Simulation summary

Q: What does r2SCAN-D4/SMD//B3LYP-D4 give for the aqueous reaction SiF2(OH)(CH3) + H2O → CH4 + SiF2(OH)2 (undissociated molecules at 1 mol/L in pure water, no explicit solvent) (remark: checked against only a few measurements)?
A: The ΔG of reaction (25 °C) is -93.2 kJ mol⁻¹.

Q: What does scalar-relativistic r2SCAN give for a pair of neutral Al and V atoms in vacuum (lowest-lying electronic state obtained)?
A: The excitation energy from the lowest to the next electron configuration found at 0.15 Å is 0.19 eV, the excitation energy from the lowest to the next electron configuration found at 0.2 Å is 0.18 eV, the excitation energy from the lowest to the next electron configuration found at 0.25 Å is 0.98 eV, the excitation energy from the lowest to the next electron configuration found at 0.8 Å is 0.03 eV, the excitation energy from the lowest to the next electron configuration found at 0.9 Å is 0.11 eV and the excitation energy from the lowest to the next electron configuration found at 1 Å is 0.13 eV.

Q: What does RPBE ΔSCF on r2SCAN+rVV10 geometries give for a C atom (bonded to 2 H and 2 C; C-C 1.51 to 1.52 Å) of intact adsorbed BuNH2 on bare Mo(110) (coverage 0.89 per nm²) (remark: not checked against measurements)?
A: The core-level C 1s binding-energy shift (relative to C bonded to 2 H and 2 C in gaseous BuNH2, 1.52 and 1.53 Å from its heavy neighbours, after adding the adsorbate-free surface's work function) is -0.88 eV.

Q: What does optB88-vdW//rev-vdW-DF2 give for the reaction hfac* + O* → CF3C(O)CC(CF3)O* + OH* on Rh(211) (hfac: hexafluoroacetylacetonate) (remark: the same calculation in rev-vdW-DF2 missed its lab check; the barrier may be too low, as DFT didn't follow the whole path)?
A: The activation energy relative to the separately adsorbed reactants is 1.37 eV.

Task: estimate the rev-vdW-DF2 result for the surface reaction Ni(acac)2(ads) → Ni(CH3C(O)CHC(CH2)O)(acac)(ads) + H(ads) on Ni(111) (acac: acetylacetonate) (remark: this method missed its lab check).
Answer: energy barrier for the surface reaction from the adsorbed initial state 0.44 eV and energy of the activated complex relative to the reactant in the gas phase -1.73 eV

Task: estimate the r2SCAN+rVV10 result for anatase TiO2 co-doped with 1 Zn and 2 Sb on Ti sites per 8 formula units (lowest-energy configuration found, zero stress, space group P2) (remark: not checked against measurements).
Answer: smallest of the lattice parameters a, b and c 3.817 angstrom, intermediate lattice parameter 3.817 angstrom, longest cell parameter 9.790 angstrom, volume per f.u. 35.66 Å^3 and maximum ionic displacement relative to the ideal sites 0.16 angstrom

Q: What does optB88-vdW on rev-vdW-DF2 geometries give for an ordered monolayer of the alcohol C10H5F17O (R-OH → RO* + H*, R = 1H,1H,2H,2H-perfluorodecyl, H* on a surface anion) on bare m-WO3(001) surface (molecules packed at 1.84 per nm², 1 to a cell) (remark: not checked against measurements; protons moved, so the layer isn't quite the equation's product)?
A: The SAM formation energy per molecule vs the unfunctionalized surface and gas-phase precursor (negative if exothermic) is -2.39 eV.

Task: estimate the ωB97M-V/C-PCM//B3LYP-D4 with no outer waters result for the complexation equilibrium [Pb(H2O)6]²⁺ + C3H2O4²⁻ ⇌ [Pb(C3H2O4)(H2O)3] + 3 H2O in water (ligand, in any protonation state: malonate) (remark: the same calculation in ωB97M-V/SMD missed its lab check).
Answer: base-10 logarithm of the binding constant K at 25 °C 18.1

Task: estimate the non-spin-polarized r2SCAN+rVV10//rev-vdW-DF2 in VASP result for the reaction SiHF3* → SiHF2* + F* on tetragonal MoSi2(112) (remark: the same calculation in rev-vdW-DF2 missed its lab check; these minima needn't be the lowest).
Answer: forward activation energy from the local minimum immediately preceding the transition state 0.768 eV and reverse reaction barrier, E_b,rev, from the minimum reached by downhill relaxation from the TS to the product side 0.900 eV

Q: What does DFT-r2SCAN give for Al-site Hg in w-aluminum nitride (most stable geometry for each charge state) (remark: not checked against measurements)?
A: The V_rel (q = -1, E_F = VBM) is 11.8 Å^3, the V_rel (q = -1, E_F = CBM) is 5.0 Å^3, the dE_f/dε_∥ ((001) biaxial strain, tension positive, charge state -1, E_F = E_VBM) is -308 meV/% and the strain derivative of the defect formation energy under uniaxial tension along [100], charge state -1, Fermi level at the VBM is -110 meV/%.

Task: estimate the PBEsol (partly with r2SCAN force constants) + T-matrix result for Nb on C's site in 3C-SiC (F-43m) (charge +3, Nb relaxed off the site, like an interstitial beside a vacancy) (remark: not checked against measurements; the defect's scattering is probably a little low; a weak resonance can come from the cell's size).
Answer: frequency of resonant phonon scattering 4.3 THz

Task: estimate the r2SCAN + spin-orbit coupling + Boltzmann transport with a constant relaxation time result for Nb2OsB2 (P4/mnc, no. 128) (r²SCAN geometry) (remark: the same calculation in r2SCAN missed its lab check on Hall coefficients for a constant mean free path).
Answer: ordinary R_H at 295 K (H ∥ a, low-field limit, negative if electron-like) 5.28 ×10⁻¹⁰ m³/C, low-field ordinary Hall coefficient R_H at 295 K for B ∥ c -9.99 ×10⁻¹⁰ m³/C and directional mean of the ordinary Hall coefficient for ω_cτ ≪ 1 at 295 K (R_H < 0 for electrons) 0.185 ×10⁻¹⁰ m³/C

Task: estimate the B2GP-PLYP-D3(BJ)//ωB97X-D3(BJ) result for the gas-phase dissociative electron attachment e⁻ + BS → B⁻ + S (remark: not checked against measurements).
Answer: thermodynamic energy threshold E_thr at 0 K 5.50 eV

Q: What does TASK on r2SCAN+rVV10 geometries give for a short-circuited metal-ferroelectric-metal capacitor of P4mm BaTiO3(001) with RuO2-terminated SrRuO3(001) as the metal (17 cation planes thick, ending in BaO, cubic perovskite SrRuO3 strained to fit the film, abrupt single-domain model, with Sr in place of all the outermost cations at its top interface, polarized away from the top interface) (remark: not checked against measurements; sensitive to spin)?
A: The out-of-plane internal field E_int in the film (positive if parallel to the polarization) is -2.8 MV/cm.

Q: What does CCSD(T)//ωB97X-D3(BJ) give for gas-phase NH2⁺ formation via e⁻ + ZrCl3(NH2) → ZrCl3 + NH2⁺ + 2e⁻ (remark: not checked against measurements)?
A: The thermodynamic energy threshold E_thr at 0 K is 15.40 eV.

Task: estimate the r2SCAN ΔSCF on r2SCAN+rVV10 geometries result for a surface In atom (bonded to 4 O, and to O of the adsorbate; 1.4 Å below the adsorbate-free surface's top heavy atom) beside reacted CO2 (turned into CHO3 (with OH from the slab, on In and Zn)) on amorphous InGaZnO4 bearing 6.9 OH groups per square nanometer (0.86 nm⁻² coverage) (remark: its lab check passed, but had no case like this; one small patch, and a learned potential made the glass; the surface is metastable, as it has a lower form; its calibration, in a metal, may not carry over; other products may be lower).
Answer: binding energy E_b of the indium 3d5/2 level with respect to the vacuum level of the surface without adsorbates (calibrated to one measured line) 449.82 eV

Q: What does rev-vdW-DF2 on r2SCAN+rVV10 geometries give for one H2 molecule in amorphous Si44N62H26 (a model of SiN:H at 20 at.% H concentration) (most stable location in one simulation box, center-to-nearest-atom distance in undisturbed glass: 2.37 Å, shortest H···H contact: 2.38 Å) (remark: not checked against measurements; the glass is a bond-switching model)?
A: The incorporation energy relative to the isolated gas species (negative if bound) is -0.18 eV.

Task: estimate the ωB97M-V/SMD//B3LYP-D4 result for the aqueous cleavage of the Si-Si bond of SiH2(SiH3)-SiH3 (a cluster model of silicon) by HO2⁻ (keeping its O-O bond) (3 further explicit waters, etchant at 1 mol/L, associative path) (remark: this method missed its lab check).
Answer: Gibbs free energy of association of the separated reactants into the reactant complex at 25 °C 23.4 kJ mol⁻¹, Gibbs free energy change at 25 °C from the separated reactants to transition state 1 (Si-O bond-forming step) 28.7 kJ mol⁻¹, G(first intermediate, adduct) − G(separated reactants) at 25 °C 19.8 kJ mol⁻¹, G(INT2) − G(separated reactants) at 25 °C (bond broken, new group on the center) 52.9 kJ mol⁻¹ and Gibbs free energy of the product complex relative to the separated reactants at 25 °C -67.2 kJ mol⁻¹

Task: estimate the DFT-HSE06 result for a Si atom (bonded to 4 Si at 2.35 Å; 7.5 Å into the Si from the interface) in a stack of pseudomorphic Ge on Si(001) (remark: one small model of the interface).
Answer: net charge on Si from ground-state IAO population analysis 0.00 e

Task: estimate the LAK on r2SCAN geometries result for a Zn atom (bonded to 4 O at 1.95 to 2.05 Å) in a-InGaZnO (In:Ga:Zn = 4:1:1) (quenched, defect-free, sample ID 3) (remark: such values missed their lab check; a learned potential made the glass).
Answer: ⁶⁷Zn quadrupolar coupling constant C_Q 10.2 MHz

Task: estimate the ωB97M-V//ωB97X-D3(BJ) result for the gas-phase ion-pair formation e⁻ + Ru(allyl)(CO) → Ru(allyl)⁻ + CO⁺ + e⁻ (remark: not checked against measurements; a ground state's spin is unsure; spin-contaminated; lacks the spin-orbit correction).
Answer: thermodynamic energy threshold E_thr at 0 K 15.90 eV

Task: estimate the r2SCAN+rVV10 result for the reaction In* + F* + HNMe2(g) → In(NMe2)* + HF(g) at a top In atom (originally bonded to 3 O and 3 F) on fluorinated bixbyite In2O3(111), with 3.4 F per nm² (1.78 nm² cell) (remark: not checked against measurements).
Answer: ΔE of ligand uptake 0.80 eV

Q: What does ωB97M(2)//ωB97M-V give for the gas-phase reaction CoCp(C2H4)2 + NH3 → Co(NH2)(C2H4)2 + CpH (remark: not checked against measurements; far from the other functionals; the products need a change of spin; the barrier from the reactants' complex may be much higher)?
A: The single-step enthalpy of the transition state relative to separated reactants at 298 K is 364.5 kJ mol⁻¹.

Task: estimate the RPBE on rescaled r2SCAN geometries result for a F interstitial defect in IrAl (Pm-3m, no. 221) (P_F2 = 1 bar, solid solution only, compounds not considered) (remark: not checked against measurements; the real crystal is probably full of vacancies, unlike this ideal one).
Answer: log₁₀ solubility of F (F/host atomic ratio) at 100 °C -32.3, log₁₀ solubility of F (F/host atomic ratio) at 400 °C -19.5 and log₁₀ solubility of F (F/host atomic ratio) at 800 °C -13.6